First-principles data

NaMnO4 [P21/c]
functional: DFT (r2SCAN)
computed lowest direct bandgap: 2.15 eV

TiCu3O4 [#10]
functional: hybrid DFT (HSE06)
computed lowest direct bandgap: 2.11 eV

C16H18CdN12O2S2 [P-1]
functional: r²SCAN+rVV10
computed lowest direct bandgap: 3.18 eV

GdSI [#59]
functional: hybrid DFT (HSE06)
computed lowest direct bandgap: 3.58 eV
computed Eg (with SOC): 3.40 eV

Ti3Fe2P6O24Te [#1]
functional: hybrid DFT (HSE06)
computed lowest direct bandgap: 1.68 eV
computed Eg (with SOC): 1.66 eV

MnZn4Se5 [#160]
functional: hybrid DFT (HSE06)
computed lowest direct bandgap: 2.49 eV

Cs3LiCo2Br8 [P-3m1]
functional: r²SCAN+U+rVV10
computed lowest direct bandgap: 3.13 eV

C13H8F2N4S [C2/c]
functional: hybrid DFT (HSE06)
computed lowest direct bandgap: 2.22 eV
computed Eg (with SOC): 2.20 eV

CoSeCl [#156]
functional: hybrid DFT (HSE06)
computed lowest direct bandgap: 2.91 eV
computed Eg (with SOC): 2.36 eV

In2YbP2 [#166]
functional: hybrid DFT (HSE06)
computed lowest direct bandgap: 0.80 eV
computed Eg (with SOC): 0.45 eV
computed lowest direct bandgap including spin-orbit interaction: 0.71 eV

TmDy2K3O6 [#12]
functional: DFT (r2SCAN)
remark: 4f levels left out
computed lowest direct bandgap: 4.65 eV

In2Ba7Se6F8 [#12]
functional: hybrid DFT (HSE06)
computed lowest direct bandgap: 2.17 eV
computed Eg (with SOC): 2.13 eV

Ag3MnF6 [P21/c]
functional: r²SCAN+U
computed lowest direct bandgap: 1.20 eV

A-site-ordered perovskite Cr4Cu3CeO12
functional: hybrid DFT (HSE06)
computed lowest direct bandgap: 0.71 eV

PdMgLa2O6 [#148]
functional: hybrid DFT (HSE06)
computed lowest direct bandgap: 3.52 eV
computed Eg (with SOC): 3.52 eV

C18H16N2S2 [#14]
functional: r²SCAN+rVV10
computed lowest direct bandgap: 3.47 eV

In2AgSbO6 [#146]
functional: hybrid DFT (HSE06)
computed lowest direct bandgap: 1.64 eV
computed Eg (with SOC): 1.46 eV
computed lowest direct bandgap including spin-orbit interaction: 1.54 eV

Cs2SiSeS2 [#12]
functional: hybrid DFT (HSE06)
computed lowest direct bandgap: 3.83 eV
computed Eg (with SOC): 3.70 eV

ZnY2Te4 [#62]
functional: hybrid DFT (HSE06)
computed lowest direct bandgap: 1.67 eV
computed Eg (with SOC): 1.35 eV
computed lowest direct bandgap including spin-orbit interaction: 1.35 eV

SnV5P6O24 [#1]
functional: hybrid DFT (HSE06)
computed lowest direct bandgap: 0.18 eV

PdSeO4 [#15]
functional: hybrid DFT (HSE06)
computed lowest direct bandgap: 3.46 eV
computed Eg (with SOC): 3.24 eV

Ca2Cr2O7 [P-1]
functional: hybrid DFT (HSE06)
computed lowest direct bandgap: 1.93 eV

CeAcB2O6 [#15]
functional: hybrid DFT (HSE06)
computed lowest direct bandgap: 4.27 eV

NaBaCrCl6 [P312]
functional: hybrid DFT (HSE06)
computed lowest direct bandgap: 4.21 eV